r²SCAN+SOC gives a neutral Ca vacancy in Ca2Pt4GaSn3 in P-4m2 (30-atom cell, from the pure elements) (remark: doubtful: it includes the strain energy of another functional's geometry) a formation energy of 3.37 eV.
WC gives a neutral Pt vacancy (V(Pt)) (14-fold site) in rhombohedral Sc4Pt3Ag in R-3m (32-atom supercell, referenced to the pure elements) (remark: doubtful: it includes the strain energy of another functional's geometry) a formation energy of 3.00 eV.
rev-vdW-DF2 gives the (100) surface of WPd3 in Pmmn (9.0 Å film) a DOS near E_F (about ±0.2 eV) of 0.850 states/eV per atom.
PBEsol predicts that a Ca substitutional on Er (Ca(Er)) in tetragonal ErPd2Si2 in I4/mmm (substitution level 1/5) has a substitutional energy of 0.41 eV.